crystal  symmetry  system  theory  remark  surface energy σ [J/m^2]
Hf$_2$N  #58  (001)-oriented surface, 6.4 Å film  PBEsol  -  2.61
Fe$_2$IrAl$_3$  #123  (110)-oriented surface, 4.1 Å film  PBEsol+SOC  -  2.14
ordered Mg$_{0.5}$Zn$_{0.5}$Sc  #123  (110)-oriented surface, 7.0 Å film  r²SCAN  -  1.27
TiWCr2N2  P4mm  (110) surface, 8.3 Å film  HSE12+SOC  doubtful: it includes the strain energy of another functional's geometry  2.14
CrRu$_3$  #44  (100)-oriented surface, 8.0 Å film  r²SCAN  doubtful: a missing or small moment may come from starting with too little spin, or none  3.21
Sr4Mg3Al  P4/mmm  (110) surface, 14.3 Å film  vdW-DF3-opt2  doubtful: it includes the strain energy of another functional's geometry  0.60
ordered In$_{0.6}$Ga$_{0.4}$Te  #139  (001)-oriented surface, 15.0 Å film  LDA  doubtful: it includes the strain energy of another functional's geometry  0.42
SrPO$_3$F  #14  (001)-oriented surface, 6.9 Å film  SevenNet-0 (machine-learned potential)  -  0.26
IrPTe  #31  (010)-oriented surface, 9.8 Å film  PET-MAD-S 1.6+D3(BJ) (machine-learned potential)  -  1.54
MgRuIn$_2$  #63  (110)-oriented surface, 9.7 Å film  LDA  doubtful: it includes the strain energy of another functional's geometry  1.39
BaCeN$_2$  #194  (11$\bar{2}$0)-oriented surface, 7.3 Å film  PBEsol  -  0.72
CrRh2  I41/amd  (001) surface, 22.6 Å film  vdW-DF  doubtful: it includes the strain energy of another functional's geometry  2.29
MgAu$_6$Zn$_5$  #71  (001)-oriented surface, 6.6 Å film  BEEF-vdW  doubtful: it includes the strain energy of another functional's geometry  0.68
FeSeO  #14  (010)-oriented surface, 10.3 Å film  r²SCAN  doubtful: it includes the strain energy of another functional's geometry  0.15
Ru$_4$Ni  #71  (001)-oriented surface, 13.1 Å film  HISS  doubtful: it includes the strain energy of another functional's geometry  2.86
YScInN$_3$  #59  (010)-oriented surface, 7.1 Å film  HISS  doubtful: it includes the strain energy of another functional's geometry  1.09